Task: estimate the r2SCAN+D3(BJ) result for a sheet of HBiSe2O6 in Cmc21 (3 layers) (remark: doubtful: the cell may not be fully relaxed).
Answer: ionization energy 5.54 eV

Q: What does TASK give for a free-standing 2D crystal of LaH₂Cl in R3̄m, rhombohedral (3 layers)?
A: The ionization energy is 6.51 eV.

Task: estimate the WC result for a (100)-oriented CsHO surface in Pnma, orthorhombic (8.8 Å film).
Answer: ionization energy 3.36 eV

Q: What does HISS give for a neutral Se vacancy (site 2 of 3) in a sheet of Hf2Pt2S3Se5 (36-atom cell) (remark: doubtful)?
A: The ionization energy is 6.29 eV.